According to r²SCAN, Sc at the Σ5 (210)[001] symmetric tilt grain boundary in bcc Mo (most stable site, one solute atom per 0.89 nm²) has a minimum Sc-Mo distance from the solute of 2.84 Å, a Bader partial charge of the Sc impurity atom of 1.47 e and a Voronoi polyhedral volume of the Sc solute atom of 19.2 Å³.